DFT results

According to HSE06, Li on Ga's site next to interstitial Li in wurtzite GaN in P63mc (charge +1, spin 1, about Cs symmetry) has a total gallium spin population of -0.04 electrons, a total lithium spin population of 0.07 electrons and a total nitrogen spin population of 1.97 electrons.
According to r2SCAN on HSE06 geometries, nitrogen replacing oxygen paired with tin replacing gallium in monoclinic Ga2O3 (defect charge +1, electron spin 1/2, Ga site with 6 bonds to O averaging 2.00 Å plus O site with 3 bonds to Ga averaging 1.87 Å, symmetry close to Cs) has a total gallium spin population of -0.01 electrons, a total nitrogen spin population of 0.86 electrons, a total oxygen spin population of 0.16 electrons and a total tin spin population of 0.00 electrons.